First-principles data

Within r²SCAN, γ-Ba4Ta2O9 in P63/m (+2.4% uniaxial deformation along [1-100], cell otherwise fixed) is found to have an E(ε) − E(0) of 3.902 meV atom⁻¹ and an applied uniaxial stress (σ > 0 for tension) of 3.241 GPa.